{"compound": "R-3m Sr3V2O8(01-12) on Pnma GdGaO3(001)", "method": "r2SCAN+rVV10", "work of separation [J/m²]": 1.66, "shortest distance across [Å]": 2.29, "interface dipole [eV]": -1.09}
{"compound": "Au(111) on YF3(010) (β-YF3 structure)", "method": "r2SCAN+rVV10", "remark": "this method failed a lab check: a work of adhesion's change between two substrates", "work of separation [J/m²]": 0.380, "work of adhesion (at most twice the metal's surface energy) [J/m²]": 0.377, "contact angle [degrees]": 134}
{"compound": "rhombohedral BaTiF6 (01-12)/rhombohedral CaMgC2O6 (10-14) stack", "method": "r2SCAN+rVV10", "work of separation [J/m²]": 0.694, "shortest distance across [Å]": 2.13, "interface dipole [eV]": -0.392}
{"compound": "spinel ZnAl2S4 (111)/rhombohedral RbErO2 (0001) stack", "method": "r2SCAN+rVV10", "work of separation [J/m²]": 1.97, "shortest distance across [Å]": 1.80, "interface dipole [eV]": 4.89}
{"compound": "Sn (100)/ZrC (001) (rock salt type)", "method": "r2SCAN+rVV10", "work of separation [J/m²]": 1.47, "work of adhesion (at most twice the metal's surface energy) [J/m²]": 1.19, "contact angle [degrees]": 0, "spacing [Å]": 2.51}
{"compound": "tetragonal Pd4Se (001)/fcc Cu (111) stack, coincidence cell 4", "method": "r2SCAN+rVV10", "work of separation [J/m²]": 3.26, "shortest distance across [Å]": 2.39, "contact potential [eV]": -0.131}
{"compound": "P21/m V2O5(001) on P63mc CdS(10-10)", "method": "r2SCAN+rVV10", "work of separation [J/m²]": 0.250, "shortest distance across [Å]": 2.33, "interface dipole [eV]": 0.904}
{"compound": "Ruddlesden-Popper Ca3Ti2O7 (100)/pyroxene-type BiGaO3 (001) stack", "method": "r2SCAN+rVV10", "work of separation [J/m²]": 1.27, "shortest distance across [Å]": 1.94, "interface dipole [eV]": -3.22}
{"compound": "orthorhombic P (010)/orthorhombic MgGeN2 (010) stack", "method": "r2SCAN+rVV10", "work of separation [J/m²]": 0.622, "shortest distance across [Å]": 1.70, "interface dipole [eV]": 0.706}
{"compound": "Fm-3m Ag(111) on P42/n Nb3Si(110)", "method": "r2SCAN+rVV10", "work of separation [J/m²]": 3.14, "shortest distance across [Å]": 2.81, "contact potential [eV]": -0.0875}
{"compound": "two-layer CoNiS4 slab", "method": "r2SCAN+rVV10", "remark": "this method failed a lab check: work of separation", "work of separation [J/m²]": 0.934}
{"compound": "Fm-3m LaSe(100) on Pmmn Cu3Sn(001)", "method": "r2SCAN+rVV10", "work of separation [J/m²]": 1.56, "shortest distance across [Å]": 2.99, "contact potential [eV]": -2.33}
{"compound": "cubic Ir (111)/monoclinic MoO2 (100) stack, coincidence cell 3", "method": "r2SCAN+rVV10", "work of separation [J/m²]": 2.50, "shortest distance across [Å]": 2.02, "contact potential [eV]": 1.23}
{"compound": "fcc Pd (110)/orthorhombic BaSiN2 (010) stack", "method": "r2SCAN+rVV10", "remark": "this method failed a lab check: work of separation", "work of separation [J/m²]": 1.43}
{"compound": "rhombohedral ZnPdF6 (0001)/rhombohedral Al2O3 (0001) stack, coincidence cell 2", "method": "r2SCAN+rVV10", "work of separation [J/m²]": 1.97, "shortest distance across [Å]": 1.92, "interface dipole [eV]": 1.82}
{"compound": "body-centered tetragonal In (110)/δ-Ni2Si (001) stack, coincidence cell 3", "method": "r2SCAN+rVV10", "work of separation [J/m²]": 2.40, "shortest distance across [Å]": 2.53, "contact potential [eV]": -0.652}
{"compound": "orthorhombic YGe3 (021)/tetragonal ZrSiSe (001) stack", "method": "r2SCAN+rVV10", "work of separation [J/m²]": 0.491, "shortest distance across [Å]": 2.73, "contact potential [eV]": -0.428}
{"compound": "Fm-3m Mg2Ge(111) on F-43m BeTe(110)", "method": "r2SCAN+rVV10", "work of separation [J/m²]": 0.381, "shortest distance across [Å]": 2.42, "interface dipole [eV]": -0.654}
{"compound": "hexagonal AlN (10-10)/orthorhombic LaYO3 (110) stack", "method": "r2SCAN+rVV10", "work of separation [J/m²]": 2.62, "shortest distance across [Å]": 1.75, "interface dipole [eV]": 2.22}
{"compound": "tetragonal YB4 (100)/hexagonal WC (10-10) stack, coincidence cell 2", "method": "r2SCAN+rVV10", "work of separation [J/m²]": 2.85, "shortest distance across [Å]": 1.60, "contact potential [eV]": -1.70}
{"compound": "TaN (11-20) (P-6m2)/cubic BaTe (100) stack", "method": "r2SCAN+rVV10", "remark": "this method failed a lab check: work of separation", "work of separation [J/m²]": 1.64}
{"compound": "cubic PbSe (100)/tetragonal GeO2 (100) stack", "method": "r2SCAN+rVV10", "work of separation [J/m²]": 0.444, "shortest distance across [Å]": 2.74, "interface dipole [eV]": -0.930}
{"compound": "P-3m1 Nd2O2S(01-11) on I-42d CuGaS2(101)", "method": "r2SCAN+rVV10", "work of separation [J/m²]": 0.606, "shortest distance across [Å]": 1.94, "interface dipole [eV]": -1.06}
{"compound": "η′-Cu6Sn5 (110)/orthorhombic Ru5Si3 (010) stack", "method": "r2SCAN+rVV10", "work of separation [J/m²]": 3.06, "shortest distance across [Å]": 2.41, "contact potential [eV]": -0.244}